r2SCAN+rVV10 predicts that a stack of two PdSeO3 monolayers (remark: this method failed a lab check: normal stiffness) has an interlayer normal stiffness of 93.3 GPa/nm.
r2SCAN+rVV10 predicts that a stack of two Ca2CuO2Br2 monolayers (remark: this method failed a lab check: normal stiffness) has an interlayer normal stiffness of 36.8 GPa/nm.
r2SCAN+rVV10 predicts that a stack of two TaNi2Te2 monolayers has an interlayer normal stiffness of 49.2 GPa/nm, an interfacial shear stiffness of 16.5 GPa/nm and an interlayer gap d_gap (nucleus to nucleus) of 3.281 angstrom.
r2SCAN+rVV10 predicts that a stack of two V2Te2O7F2 monolayers (remark: this method failed a lab check: normal stiffness) has an interlayer normal stiffness of 156.8 GPa/nm.
r2SCAN+rVV10 predicts that bilayer MgCl2 (remark: this method failed a lab check: normal stiffness) has an interlayer normal stiffness of 41.9 GPa/nm.
r2SCAN+rVV10 gives bilayer LuCl(OH)2 (space group 62) (remark: this method failed a lab check: normal stiffness) an interlayer normal stiffness of 164.9 GPa/nm.
r2SCAN+rVV10 gives a stack of two MgI2 monolayers (remark: this method failed a lab check: normal stiffness) an interlayer normal stiffness of 32.5 GPa/nm.
r2SCAN+rVV10 predicts that a stack of two TaSe2Br2 monolayers has an interlayer normal stiffness of 43.0 GPa/nm, an interfacial shear stiffness of 10.0 GPa/nm and an interlayer gap d_gap (nucleus to nucleus) of 2.247 angstrom.
r2SCAN+rVV10 gives a stack of two TaFeTe3 monolayers an interlayer normal stiffness of 51.4 GPa/nm, an interfacial shear stiffness of 20.9 GPa/nm and an interlayer gap d_gap (nucleus to nucleus) of 2.653 angstrom.
r2SCAN+rVV10 gives a stack of two Al2Si4O11 monolayers (remark: this method failed a lab check: normal stiffness) an interlayer normal stiffness of 72.1 GPa/nm.
r2SCAN+rVV10 gives bilayer InSiSe3 an interlayer normal stiffness of 46.3 GPa/nm, an interfacial shear stiffness of 11.4 GPa/nm and an interlayer gap d_gap (nucleus to nucleus) of 3.262 angstrom.
r2SCAN+rVV10 gives bilayer WS2 (space group 160) an interlayer normal stiffness of 67.6 GPa/nm, an interfacial shear stiffness of 23.0 GPa/nm and an interlayer gap d_gap (nucleus to nucleus) of 3.135 angstrom.
r2SCAN+rVV10 predicts that a stack of two CaTeO3 monolayers (remark: this method failed a lab check: normal stiffness) has an interlayer normal stiffness of 67.6 GPa/nm.
r2SCAN+rVV10 gives a stack of two KF(H2O)2 monolayers (remark: this method failed a lab check: normal stiffness) an interlayer normal stiffness of 104.3 GPa/nm.
r2SCAN+rVV10 predicts that bilayer FeCl2 (remark: this method failed a lab check: normal stiffness) has an interlayer normal stiffness of 46.9 GPa/nm.
r2SCAN+rVV10 predicts that bilayer HfSiTe has an interlayer normal stiffness of 44.8 GPa/nm, an interfacial shear stiffness of 30.7 GPa/nm and an interlayer gap d_gap (nucleus to nucleus) of 3.091 angstrom.